Calculated properties

Task: estimate the DFT (r2SCAN) result for Zr15Ge6C10 in P-3m1.
Answer: shear modulus 111 GPa and Young's modulus 272 GPa